Computed values

With rev-vdW-DF2//r2SCAN+rVV10, we obtain for the etch step (*Si)2(*SiF)SiF + HF(g) → (*Si)2SiF2 + *SiHF (HF breaking the Si-Si dimer bond; doped with P; P in place of a subsurface Si, two bonds from the site) on F/Si(100)-(2×1) with F-Si-Si-F dimers (simulation cell of 1.18 nm²) (remark: not checked against measurements; a state is metallic, and so sensitive to the k-mesh) an adsorption energy of the pre-reaction complex (negative if exothermic) of -0.35 eV.

With HSE06-D3(BJ)//r2SCAN+rVV10, we obtain for the reaction Hf-O-H* + AlMe3 → Hf-O-AlMe2* + CH4 (next cycle's ligand exchange; following O-H* + HfCl4 → O-HfCl3* + HCl and then O-HfCl3* + H2O → O-HfCl2(OH)* + HCl and then O-HfCl2(OH)* + H2O → O-HfCl(OH)2* + HCl and then O-HfCl(OH)2* + H2O → O-Hf(OH)3* + HCl; the grafted Hf is bonded to one O and one OH of the surface) on α-cristobalite SiO2(101) with 4.9 single silanols per nm² (1.63 nm² cell) (remark: not checked against measurements) a precursor-state adsorption energy before reaction (negative = bound) of -1.52 eV, an E_rxn (separated products vs. separated reactants) of -2.19 eV, an overall reaction energy at the best site found, separated reactants to separated products of -2.47 eV, a reaction energy ΔE, separated reactants → adsorbed products (before desorption) of -2.32 eV and a desorption energy of the volatile product of 0.13 eV.